Computed values

| crystal | space group | functional | formation enthalpy [eV atom⁻¹] |
|---|---|---|---|
| ordered Mg<sub>0.25</sub>Cd<sub>0.75</sub>O | P-43m, No. 215 | GGA-PBEsol | -1.40 |
| TiMoN2 | P-6m2 | MACE-MPA-0 (machine-learned potential) | -0.97 |
| SnHfSi<sub>2</sub>O<sub>8</sub> | Imm2, No. 44 | GGA-PBE | -2.41 |
| Pt<sub>3</sub>CoSi<sub>4</sub> | Cmc2<sub>1</sub>, No. 36 | PET-OMat-S (machine-learned potential) | -0.64 |